DFT results

Crystal & Space group & Case & Method & Remark & Result \\
\hline
ZrTiAu$_2$In$_4$ intermetallic & Cmmm & - & r2SCAN & - & volume per atom 19.9 Å3/atom \\
V6Ga2C & I4/mmm & (101) surface, 4.4 Å film & PBEsol & - & surface energy per unit area 2.38 J/m² \\
hafnium manganese oxide (HfMnO$_4$) & P2/c & N incorporated on the O sublattice (next to 2 Hf and 1 Mn), 1/16 substitution & r2SCAN & not the ground state & M$_{tot}$ per cell 11 μ_B; maximum spin magnetic moment on a single atom 2.577 μ_B \\
scheelite-type BaO$_4$W(001) slab & - & 6.3 Å thin film & LDA & doubtful: it includes the strain energy of another functional's geometry & surface energy per unit area 0.49 J/m² \\
Li$_2$S$_4$SiZn(100) slab & I$\bar{4}$ & 8.3 Å thin film & PBEsol & - & ionization potential (IP) 6.24 eV \\
Cu$_3$NiSeTe$_3$ & R3m & - & r2SCAN & - & near-Fermi-level density of states (DOS, window half-width ≈ 0.4 eV) 0.708 states/eV per atom; VRH shear modulus G 11.82 GPa; VRH Young's modulus 31.44 GPa; mixing energy relative to Cu$_3$NiTe$_4$ and Cu$_3$NiSe$_4$ in the P$\bar{4}$3m structure -5.423 meV atom⁻¹; ν$_{VRH}$ 0.330; v$_L$ (polycrystal) 2.697 km s⁻¹ \\
Ca$_2$Zn$_7$In intermetallic & P$\bar{4}$m2 & Ni incorporated on the Zn sublattice (site 3 of 5), 14.3% Ni substitution & PBEsol & - & near-Fermi-level density of states (DOS, window half-width ≈ 0.4 eV) 0.517 states/eV per atom \\
C$_3$Lu$_8$N & R$\bar{3}$m & - & HSE06 & - & volume per atom 20.4 Å3/atom \\
palladium cobalt tantalum selenide (PdCo$_2$Ta$_4$Se$_{12}$) & C2/m & nanosheet, 2 monolayers & MS-B86bl & - & theoretical band-gap energy 0.00 eV \\
HfPtGa intermetallic & P$\bar{6}$2c & - & MS1 & - & near-Fermi-level density of states (DOS, window half-width ≈ 0.4 eV) 0.324 states/eV per atom \\
Al$_5$In$_2$P$_3$Sb$_4$ & R3m & S incorporated on the P sublattice (next to 1 Al and 3 In), 16.7% S substitution & optB88-vdW & - & theoretical occupied-unoccupied gap 0.000 eV \\
hafnium titanium sulfide (Hf$_2$TiS$_6$) & - & nanosheet & PBEsol & - & CBM depth below vacuum 5.51 eV \\